First-principles data

According to optB88-vdW on rev-vdW-DF2 geometries, an ordered monolayer of the carboxylic acid C7HF5O2 (R-COOH → RCOO* + H*, R = pentafluorophenyl, H* on a surface anion) on clean wurtzite ZnO(10-10) (remark: this kind of calculation missed its lab check) has a packing density with the lowest energy per molecule (out of 2.39, 2.98 and 3.98) of 2.98 molecules/nm².
At the r²SCAN+rVV10 level, a single Zr adatom on the uncovered anatase TiO2(101) surface (remark: this method missed its lab check on metal adatoms; the adatom is metastable, as it's lower once it enters or rearranges the surface) shows an adsorption energy from the free atom (negative if bound) of -6.169 eV.
According to r²SCAN, chromium on a tungsten site at a coherent twin boundary (CTB) on (112) in W in No. 229 has a magnetic moment of Cr (on the site nearest the fault plane) of 1.51 μB.
According to r²SCAN, a Gd substitutional on Ga in GaAl3P4 in No. 215 (an ordered alloy) has a Bader charge of the Gd atom (defect charge 0) of 1.73 e.
At the r²SCAN level, Al/Mo co-doped tetragonal HfO2 (P42/nmc) with 12.5% Al and 6.25% Mo on the cation sites (stress-free, one quasi-random Hf26Al4Mo2O64 cell) (remark: not checked against measurements; the tetragonal cell is distorted, and is tetragonal only on average) shows a mean optical permittivity of 4.70.
According to HSE, a pair made of an Al substitutional on Si and a P substitutional on Si in ZrSiO4 in No. 141 (charge +1, spin 1/2, about Cs symmetry, nucleus: O with 1 Si at 1.63 Å and 2 Zr at 2.12 to 2.31 Å, 2.79 Å from the atom with the most spin, mean of 2 alike) has an isotropic ¹⁷O hyperfine coupling a of -5.50 MHz, an axial ¹⁷O hyperfine coupling b (A∥ = a + 2b) of -5.80 MHz, a quadrupole coupling eQVzz/h of ¹⁷O of 2.87 MHz, a field-gradient asymmetry η of 0.87, a net spin on the atom (in its Voronoi cell) of 0.031 electrons and a net s spin on the atom (in its PAW sphere) of 0.001 electrons.
At the rev-vdW-DF2 level, the CHCC(O)O/Ir(100) adsorption system (remark: this method missed its lab check) shows a formation energy (against CH4(g), H2O(g) and H2(g)) of 3.59 eV.
At the r²SCAN+rVV10 on rescaled r²SCAN geometries level, the B interstitial in Ti2AlN in No. 194 (most stable site, B next to 3 Al and 6 Ti, B taken from B2H6 with release of H2) (remark: not checked against measurements) shows a solution energy (without zero-point energy) of 0.80 eV and a solution energy (with zero-point energy from r2SCAN) of 0.44 eV.
At the harmonic transition-state theory on rev-vdW-DF2 level, the reaction Ru(acac)2(CO)2* → Ru(acac)2(CO)* + CO* on Ru(10-15) precovered with 8.9 H per nm² (1.69 nm² cell, acac: acetylacetonate) (remark: this method missed its lab check on clean surfaces' barriers; may be too fast, as any rise to the separated fragments isn't counted) shows a log10 of the forward rate constant in s⁻¹ (200 °C) of 12.3, a log10 of the forward rate constant in s⁻¹ (300 °C) of 12.4 and a log10 of the forward rate constant in s⁻¹ (400 °C) of 12.5.
At the HSE06 on r²SCAN geometries level, a Zn atom (bonded to 4 O; 3.75 Å from the defect) at interstitial H (charge -1; as a hydroxyl; nearest metals Zn at 2.3 Å, Zn at 2.4 Å, In at 3.0 Å, Ga at 3.0 Å and In at 3.0 Å) in a-InGaZnO4 obtained at a quenching rate of 270 K ps⁻¹ (remark: such values missed their lab check; a learned potential made the glass; metals trap two of the electrons, and in HSE06 such forms are almost never as stable as charge +1) shows a quadrupole coupling C_Q of ⁶⁷Zn of -35.5 MHz.
According to r²SCAN with HSE06 band edges + a hydrogenic model with r²SCAN's band mass, a Br substitutional on N in wurtzite InN in No. 186 (remark: an unsure finite-size correction; this method missed its lab check) has a transition level above valence band (+2/+1) of 0.66 eV, a transition level below conduction band (+2/+1) of 0.02 eV, a transition level above valence band (+1/0) of 0.67 eV and a transition level below conduction band (+1/0) of 0.01 eV.
According to PBEsol ΔSCF on r²SCAN+rVV10 geometries, a surface Si atom (bonded to 3 N, and to Co of the adsorbate; 0.2 Å below the adsorbate-free surface's top heavy atom) beside intact adsorbed dicobalt hexacarbonyl tert-butylacetylene on bare β-Si3N4(0001) (coverage 0.67 per nm²) (remark: its lab check passed, but had no case like this; the surface is metastable, as it has a lower form; partly dissociated, with a bond stretched by over 18%; at best metastable, as a reacted form is lower; a bond of the surface opens) has a core-level Si 2p3/2 binding energy (from the vacuum level of the adsorbate-free surface, calibrated to one measured line) of 106.39 eV and a core-level Si 2p3/2 binding-energy shift (relative to the substrate's own line) of -0.34 eV.
According to r²SCAN, a pair made of a Cl substitutional on C and the H interstitial in 4H-SiC in No. 186 (on the quasi-cubic site of C, net spin 1 μB at charge +1 and 0 μB at charge 0, in a metastable form at charge 0) (remark: depends on the cell's size; such values missed their lab check) has an emission width at 0 K (hole capture at charge 0) of 0.44 eV.
At the GGA-PBEsol level, the band of the rock of CH3 bonded to C (the higher in wavenumber of 2 such; 2 modes per cell) at the reacting site after the step O-H* + Hf(MeCp)2Me(OMe) → O-Hf(MeCp)2Me* + MeOH on (101) surface of α-cristobalite SiO2 with 4.9 Q³ silanols/nm² (1.6 nm² cell) (remark: such values missed their lab check in r2SCAN+rVV10; the product may have lower forms) shows a harmonic wavenumber (intensity-weighted mean) of 997 cm-1.
At the DD-RSH-CAM level, an Ag substitutional on B in cubic BAs shows a distance from the Ag atom to its nearest neighbour, As (charge +1) of 2.34 Å, a displacement of the Ag atom from the lattice site (charge +1) of 0.09 Å, a distance from the Ag atom to its nearest neighbour, As (charge 0) of 2.32 Å, a displacement of the Ag atom from the lattice site (charge 0) of 0.07 Å, a distance from the Ag atom to its nearest neighbour, As (charge -1) of 2.33 Å and a displacement of the Ag atom from the lattice site (charge -1) of 0.08 Å.
According to B3LYP-D4/C-PCM with no outer waters, aqueous-phase [Y(C2HO4)(H2O)6]2+ (square antiprismatic, singlet, ligand bound by 2 carboxyl O, protonated at carboxyl O; ligand, in any protonation state: oxalate) has a highest harmonic wavenumber of 3836 cm-1.